Formula  Space group  Case  Method  Remark  Result
beta-Ga2O3  C2/m  Ti on Ga's site, charge 0, spin 1/2, on the Ga site with 6 O at a mean 2.00 Å, about Cs symmetry, nucleus: Ga with 4 O at 1.82 to 1.86 Å, 3.32 Å from the atom with the most spin, mean of 2 alike  r²SCAN on HSE06 geometries  -  ⁶⁹Ga quadrupole coupling constant 14.2 MHz; net spin within the atom's Voronoi cell 0.003 electrons
ZrSiO4 in the amorphous state  -  reaction Si-O + NH3 → Si-NH2 + H-O of one molecule with one Si-O bond, at the bond with the most stable TS found  PBE0-D3(BJ) on r²SCAN+rVV10 geometries  barely checked against measurements; a learned potential made the glass; probably about 0.2 eV too low, to judge by coupled cluster on molecules; the search is unsure in glasses with a metal; a higher saddle may lie on the way; includes the molecule's move from another atom, where it may react more easily  activation barrier ΔE‡ referenced to the molecule's most stable precursor state at the bond 1.09 eV
Ni3Si  Pm-3m  Fe_Ni defect, chemical potentials bounded by the elemental phases or spontaneous vacancy formation, competing compounds not considered  PBEsol on r²SCAN geometries  not checked against measurements  dissolution energy of Fe from bulk Fe (Ni-rich) 0.61 eV; dissolution energy of Fe from bulk Fe (Si-rich) -0.09 eV
clean InN(0001)-2×2 with In adatoms  -  neutral Zn atom on In's site, 1.30 nm² cell  RPBE//r²SCAN+rVV10  r2SCAN+rVV10 missed its lab check; includes a rearrangement of the surface; the polar slab has an unscreened field; the reference's carrier lies at the surface, so it depends on that one's depth  segregation energy from the fifth atomic layer to an adatom-bearing site in the top atomic layer (negative if favorable) -1.01 eV
solid Al2(C9H14N2)2(Me)2 (C9H14N2 has SMILES CC(C)(C)[N-]Cc1ccc[n-]1)  -  molecular crystal in the C2/c structure, primitive cell of 4 formula units  rev-vdW-DF2  -  mean Al-N bond length 1.942 Å; mean Al-C bond length 1.967 Å; shortest intermolecular C···H distance 2.53 Å; nearest H–H distance between neighbouring molecules 2.04 Å; nearest C–C distance between neighbouring molecules 3.46 Å
m-ZrO2  -  Ni_Zr defect, charge -2, spin 1, about C1 symmetry, nucleus: Ni with 5 O at 1.98 to 2.27 Å, part of the defect and with the most spin  r²SCAN on HSE06 geometries  transition-metal guests' couplings missed their lab check; the orbital term is left out, and may be large  ⁶¹Ni anisotropic hyperfine interaction constant b (A_∥ = a + 2b) 3.39 MHz
aqueous oxidation of the Si-As bond of SiF3-AsH2 (a cluster model of arsenic-doped silicon) by peracetic acid  -  pathway other than the lowest located, oxidation via two or more elementary steps, 3 additional waters treated explicitly, 1 molar etchant  ωB97M-V/C-PCM//B3LYP-D4  this method missed its lab check; rough, as a constrained structure stands in for a saddle  ΔG‡ at 25 °C (maximum rise in G from the reactants or any prior minimum) 78.3 kJ mol⁻¹
GeS2 in the amorphous state  -  reaction Ge-S + NH3 → Ge-NH2 + H-S of one molecule with one Ge-S bond, at a typical Ge–S–Ge linkage of 109°, breaking bond 2.23 Å, target Ge bonded to 4 S, leaving S to 2 Ge  r²SCAN+rVV10  a learned potential made the glass; a higher saddle may lie on the way  ΔE_ZPE at the TS (vs. free gas + empty glass) -0.02 eV